Computed values

crystal & system & method & remark & quadrupole interaction constant C_Q of the ⁷¹Ga nucleus [MHz] \\
\hline
a-InGaZnO$_{4}$ model prepared by cooling at 270 K/ps & Ga atom (bonded to 5 O; 3.80 Å from the defect) at an O vacancy (charge +2; the missing O was bonded to 1 In and 2 Ga; nearest metals Ga at 2.1 Å, In at 2.2 Å, Ga at 2.4 Å, Zn at 3.0 Å and Ga at 3.0 Å) & LAK on r2SCAN geometries & such values missed their lab check; a learned potential made the glass; includes a lasting rearrangement of the glass & -19.6 \\